r2SCAN+rVV10 predicts that O diffusion along the coincidence interface of Cu(111) with two sheets of graphene (matched at 12:13 surface cells, rotated by 16.1°, graphene strained by -1.5% and -1.5%) (remark: the same calculation in r2SCAN missed its lab check; an idealized interface) has a segregation energy from its most stable site in bulk Cu (negative if bound) of -1.73 eV.
PBEsol on HSE06 geometries gives Pt on Si's site in 3C-SiC in F-43m (3C polytype, charge +1, spin 1/2, about C1 symmetry, nucleus: C with 3 Si at 1.86 to 1.91 Å and 1 Pt at 2.02 Å, 2.02 Å from the atom with the most spin) an isotropic ¹³C hyperfine coupling a of 6.87 MHz, an axial ¹³C hyperfine coupling b (A∥ = a + 2b) of 10.0 MHz and a net spin on the atom (in its Voronoi cell) of 0.103 electrons.